Calculated properties

We ran GGA-PBEsol on GeNi3Si2 (Pmm2, no. 25) and found that its E_form is -0.43 eV per atom.
When Pb2HgS2Br2 (C2/m) is calculated with rev-vdW-DF2, the Voigt–Reuss–Hill shear modulus is 9.93 GPa, the polycrystalline Young's modulus (Hill) is 26.07 GPa, the Voigt-Reuss-Hill Poisson ratio ν_VRH is 0.313, the speed of sound (longitudinal, polycrystalline) is 2.355 km/s and the aggregate shear-wave velocity V_S is 1.228 km/s.
We ran PET-OMAD-S (machine-learned potential) on Ta12AlSi5C6 (P-62m) and found that its E_form is -0.59 eV per atom.
When CoGaNi2O6 (R3, no. 146) (biaxially strained by +1% in the (0001) plane) is calculated with GGA-PBEsol, the maximum local spin moment is 1.095 μB, the E(ε) − E(0) is 2.020 meV per atom and the mean biaxial stress (tension positive) is 3.849 GPa.
We ran MACE-MPA-0 (machine-learned potential) on IrSe4Sn (P2/m, no. 10) (remark: doubtful: it includes the strain energy of another functional's geometry) and found that its E_form is -0.32 eV per atom.
When Ir2Te (P6_3/mmc, no. 194) (constrained to the Pt2Te lattice) is calculated with SevenNet-l3i5 (machine-learned potential), the Voigt–Reuss–Hill shear modulus is 35.26 GPa, the polycrystalline Young's modulus (Hill) is 98.60 GPa, the elastic stiffness coefficient c11 is 196.9 GPa, the elastic stiffness coefficient c12 is 129.2 GPa, the elastic stiffness coefficient c13 is 146.7 GPa and the elastic stiffness coefficient c33 is 228.2 GPa.
We ran DD-RSH-CAM on CaCl4Sn (C2/m, no. 12) and found that its calculated VBM–CBM gap is 4.88 eV.
When CdLi2MgSb2 (P-4m2, no. 115) (constrained to the Li2MgCdBi2 lattice) is calculated with GGA-PBEsol, the elastic stiffness coefficient c13 is 16.44 GPa, the elastic stiffness coefficient c33 is 54.72 GPa, the elastic stiffness coefficient c44 is 25.56 GPa, the Voigt-Reuss-Hill Poisson ratio ν_VRH is 0.191, the speed of sound (longitudinal, polycrystalline) is 3.779 km/s and the aggregate shear-wave velocity V_S is 2.336 km/s.